formula  system  method  remark  adsorption energy before reaction (negative if bound) [eV]  reaction energy (from the separated reactants to the separated products) [eV]  reaction energy (from the separated reactants to the separated products, at the best site found) [eV]  reaction energy (from the separated reactants to the adsorbed products, before desorption) [eV]  desorption energy of the gaseous product [eV]
amorphous SiO$_2$ with an areal OH density of 4.1 groups/nm²  reaction O-H* + SiH3(NMe2) → O-SiH3* + HNMe2 (first ligand exchange), 1.45 nm² slab cell  ωB97M-V//r2SCAN+rVV10  not checked against measurements; one patch of a glass that a learned potential made  -0.78  -0.60  -0.73  -1.26  0.66